DFT results

SrRh2B2 (Fddd)
functional: r2SCAN+SOC
remark: The undoped crystal's own electrons and holes change the coefficient by 10 μV/K or more up to 10²¹ per cm³ at 300 K, up to 10²¹ at 600 K and up to 10²¹ at 900 K, and the second set's often at heavier doping and lower temperature too. Those values hang on the overlap, and on giving electrons and holes the same relaxation time. r2SCAN can close a real gap. HSE06 gives these bands no gap
undoped Seebeck coefficient with scattering by density of states (300 K): 3 μV/K
undoped Seebeck coefficient with scattering by density of states (600 K): 8 μV/K
undoped Seebeck coefficient with scattering by density of states (900 K): 14 μV/K